Calculated properties

crystal  space group  system  method  remark  result
reaction Ru(C2H5)Cp(CO)2* → Ru(C2H5)(CO)2* + (Cp)* on Ru(0001)  -  -  harmonic transition-state theory on r²SCAN+rVV10//rev-vdW-DF2  the same calculation in rev-vdW-DF2 missed its lab check on barriers; DFT didn't follow the whole path  log10 of the forward rate constant in s⁻¹ (200 °C) 7.5; log10 of the forward rate constant in s⁻¹ (300 °C) 8.5; log10 of the forward rate constant in s⁻¹ (400 °C) 9.3; log10 of the backward rate constant in s⁻¹ (300 °C, per site at unit coverages) -5.3; log10 of the reaction probability per collision from the gas (300 °C) 0.0
gaseous ZrO  -  name: zirconium monoxide  ωB97X-D3(BJ)  a ground state's spin is unsure  Hirshfeld charge on the Zr atom 0.45 e; Hirshfeld charge on the O atom -0.45 e
AlCp adsorbed on Al-terminated Al3Ta(110)  -  -  detailed balance with unit sticking on RPBE//rev-vdW-DF2  the same calculation in rev-vdW-DF2 missed its lab check on binding energies  log10 of the desorption rate constant in s⁻¹ (200 °C) 10.7; log10 of the desorption rate constant in s⁻¹ (300 °C) 11.6; log10 of the desorption rate constant in s⁻¹ (400 °C) 12.3
reaction Mo(N(CH3)2)2* + H* → Mo(N(CH3)2)* + HN(CH3)2* on Si-terminated Mo3Si(110)  -  -  rev-vdW-DF2  this method missed its lab check; the saddle is only one stage's, and another may be higher; DFT didn't follow the whole path  activation barrier from the separately adsorbed reactants 1.18 eV
TiN(111), with a full layer of O in the places of the next N, after adsorbing 9.7 F per nm²  -  0.93 nm² cell  r²SCAN+rVV10  a rebuilt layer, which a real surface needn't reach  mean Bader charge (added F bonded to 2 Ti) -0.69 e; mean F-Ti bond length (added F bonded to 2 Ti) 1.985 Å
amorphous InGaZnO4 (cooled at 270 K/ps)  -  O atom (neighbours Ga at 1.90 Å (which has 4 O), Ga at 1.95 Å (4 O), Zn at 2.09 Å (4 O), In at 2.27 Å (2 O); 2.98 Å from the defect) at an O vacancy holding one H (charge -1; as H on metal; the missing O was bonded to 2 In and 2 Zn; nearest metals Zn at 1.7 Å, Zn at 1.9 Å, In at 2.7 Å, In at 2.7 Å and Ga at 3.2 Å)  r²SCAN ΔSCF  not checked against measurements; a learned potential made the glass; metals trap two of the electrons, and in HSE06 such forms are almost never as stable as charge +1; includes a lasting rearrangement of the glass; without the cell's charged background, about 0.2 eV higher per unit of positive charge  core-level O 1s binding-energy shift (relative to its element's mean in the defect-free film) 0.81 eV
MgF2 (110) surface  -  reaction Mg(CO)2* + 2 F* → Mg vacancy + MgF2(CO)2(g) at a top Mg atom (originally bonded to 5 F), 1.58 nm² cell  rev-vdW-DF2//r²SCAN+rVV10  not checked against measurements; a state may be metastable  desorption energy of the etch product 3.57 eV
orthorhombic nickel monosilicide (NiSi)  Pnma, No. 62  S_i center, most stable site, S takes a site of Ni and pushes that atom out, S next to 2 Ni and 4 Si, host Ni displaced off the lattice sites  DFT (r2SCAN)  rough, from a coarse k-mesh  relaxation volume 19.2 Å³